{"formula": "gaseous AlFI", "case": "name: fluoroiodoaluminium", "xc": "ωB97M-V//ωB97X-D3(BJ)", "contribution of aluminum 3s atomic orbitals to the molecular orbital that loses an electron on vertical ionization [%]": 45, "contribution of iodine 5p atomic orbitals to the molecular orbital that loses an electron on vertical ionization [%]": 24, "contribution of aluminum 3p atomic orbitals to the molecular orbital that loses an electron on vertical ionization [%]": 19, "contribution of fluorine 2p atomic orbitals to the molecular orbital that loses an electron on vertical ionization [%]": 5, "residual weight of the vertically ionized orbital after projecting out the occupied free-atom shells [%]": 6, "RMS radius of the orbital vacated by vertical ionization [angstrom]": 2.0}
{"formula": "gaseous Al(OMe)", "case": "name: methoxoaluminium", "xc": "ωB97M-V//ωB97X-D3(BJ)", "contribution of aluminum 3s atomic orbitals to the molecular orbital that loses an electron on vertical ionization [%]": 76, "contribution of aluminum 3p atomic orbitals to the molecular orbital that loses an electron on vertical ionization [%]": 13, "RMS radius of the orbital vacated by vertical ionization [angstrom]": 1.6}
{"formula": "gaseous AlCl(OSiMe3)", "case": "name: chloro(trimethylsiloxo)aluminium", "xc": "ωB97M-V//ωB97X-D3(BJ)", "contribution of aluminum 3s atomic orbitals to the molecular orbital that loses an electron on vertical ionization [%]": 48, "contribution of aluminum 3p atomic orbitals to the molecular orbital that loses an electron on vertical ionization [%]": 24, "contribution of chlorine 3p atomic orbitals to the molecular orbital that loses an electron on vertical ionization [%]": 14, "contribution of oxygen 2p atomic orbitals to the molecular orbital that loses an electron on vertical ionization [%]": 4, "residual weight of the vertically ionized orbital after projecting out the occupied free-atom shells [%]": 6, "RMS radius of the orbital vacated by vertical ionization [angstrom]": 1.8}